Computed values

Within r2SCAN+rVV10 shifted to the HSE06 gap, AuZrF$_6$ [No. 2] is found to have a lowest photon energy with direct absorption coefficient α$_{dir}$ ≥ 1 μm⁻¹ of 3.26 eV, a calculated blueshift of the absorption onset from the bandgap of 0.05 eV, a lowest photon energy with direct absorption coefficient α$_{dir}$ ≥ 10 μm⁻¹ of 3.26 eV, a direct optical absorption coefficient α at λ = 589 nm of 0.00 per μm and a maximum theoretical PV efficiency for a 0.5-micrometer-thick absorber (direct absorption only) of 1.1 %.
Within r2SCAN+rVV10 shifted to the HSE06 gap, RbAgScBr5 [C2/c] is found to have a lowest photon energy with direct absorption coefficient α$_{dir}$ ≥ 1 μm⁻¹ of 3.76 eV, a calculated blueshift of the absorption onset from the bandgap of 0.26 eV, a lowest photon energy with direct absorption coefficient α$_{dir}$ ≥ 10 μm⁻¹ of 3.99 eV, a direct optical absorption coefficient α at λ = 589 nm of 0.00 per μm and a maximum theoretical PV efficiency for a 0.5-micrometer-thick absorber (direct absorption only) of 0.6 %.
RaSr4Cl10 [R-3m] was studied in r2SCAN+rVV10 shifted to the HSE06 gap, where its lowest photon energy with direct absorption coefficient α$_{dir}$ ≥ 1 μm⁻¹ equals 6.94 eV, its calculated blueshift of the absorption onset from the bandgap equals 0.45 eV, its lowest photon energy with direct absorption coefficient α$_{dir}$ ≥ 10 μm⁻¹ equals 7.52 eV, its direct optical absorption coefficient α at λ = 589 nm equals 0.00 per μm and its maximum theoretical PV efficiency for a 0.5-micrometer-thick absorber (direct absorption only) equals 0.0 %.
Within r2SCAN+rVV10 shifted to the HSE06 gap, ScAlCl$_6$ [No. 5] is found to have a lowest photon energy with direct absorption coefficient α$_{dir}$ ≥ 1 μm⁻¹ of 5.35 eV, a calculated blueshift of the absorption onset from the bandgap of 0.14 eV, a lowest photon energy with direct absorption coefficient α$_{dir}$ ≥ 10 μm⁻¹ of 5.47 eV, a direct optical absorption coefficient α at λ = 589 nm of 0.00 per μm and a maximum theoretical PV efficiency for a 0.5-micrometer-thick absorber (direct absorption only) of 0.0 %.